Calculated properties

CsSnFBr2 in P21/m by optB88-vdW (remark: doubtful) => hole effective mass (harmonic mean over directions) 1.308 mₑ
CsYLuBr7 in #38 by AM05 (remark: doubtful) => hole effective mass (harmonic mean over directions) 0.802 mₑ
KNbO3 in Amm2 by HSEsol (remark: doubtful) => hole effective mass (harmonic mean over directions) 1.516 mₑ
BeZn3SeTe3 in Cm by DFT-PBEsol => hole effective mass (harmonic mean over directions) 0.294 mₑ, Voigt–Reuss–Hill shear modulus 27.33 GPa, aggregate Young's modulus Y (VRH) 70.35 GPa, Poisson's ratio (Hill) 0.287, speed of sound (longitudinal, polycrystalline) 4.062 km/s, vt (polycrystal) 2.220 km/s
Cd2Zn3S2Se3 in #160 by BEEF-vdW => hole effective mass (harmonic mean over directions) 0.340 mₑ
SbGaO3 in #8 by HLE17 => hole effective mass (harmonic mean over directions) 2.219 mₑ
Na2SeS in P63mc by DFT-PBEsol => hole effective mass (harmonic mean over directions) 0.656 mₑ, Voigt–Reuss–Hill shear modulus 13.77 GPa, aggregate Young's modulus Y (VRH) 35.15 GPa, ω_max(Γ) of the simulation cell 343.9 cm-1, E_mix (ref. NaSe and NaS, both P63/mmc) 11.58 meV/atom, Poisson's ratio (Hill) 0.276
LiAlS2 in I-42d by AM05 => hole effective mass (harmonic mean over directions) 0.727 mₑ
GaAl2PSb2 in Imm2 by optB86b-vdW => hole effective mass (harmonic mean over directions) 0.159 mₑ
KLaSSe in #160 by r²SCAN+SOC => hole effective mass (harmonic mean over directions) 0.802 mₑ
Ir2BiAsS2 in #4 by DFT-r2SCAN => hole effective mass (harmonic mean over directions) 0.466 mₑ, Voigt–Reuss–Hill shear modulus 93.45 GPa, aggregate Young's modulus Y (VRH) 232.7 GPa, E_mix (ref. IrBiS and IrAsS, both P213) 65.13 meV/atom, Poisson's ratio (Hill) 0.245, speed of sound (longitudinal, polycrystalline) 4.975 km/s
TaVSe5 in #31 by r²SCAN+D3(BJ) => hole effective mass (harmonic mean over directions) 0.747 mₑ, E_mix (ref. V2Se5 and Ta2Se5, both Pmmn) 6.545 meV/atom